Simulation summary

[rev-vdW-DF2] Mo((CH3)3CN)2(N(CH3)2)2 adsorbed on Mo(110) precovered with 2.3 (CH3)3CN per nm², 1.75 nm² cell: shortest bond from adsorbate Mo to surface Mo = 2.81 Å, shortest bond from adsorbate N to surface Mo = 2.03 Å, shortest bond from adsorbate C to surface Mo = 2.65 Å, longest C-C bond length within the adsorbate = 1.54 Å, longest Mo-N bond length within the adsorbate = 2.19 Å, longest C-N bond length within the adsorbate = 1.49 Å
[rev-vdW-DF2] MoNI3/β-Mo2N(001) (mixed Mo/N termination) (remark: the program warned about an electronic state; some starts fell apart, so it may be short-lived): shortest bond from adsorbate Mo to surface Mo = 2.41 Å, shortest bond from adsorbate I to surface Mo = 2.88 Å, shortest bond from adsorbate N to surface Mo = 1.94 Å, longest Mo-I bond length within the adsorbate = 3.25 Å, Mo-N bond length within the adsorbate = 1.81 Å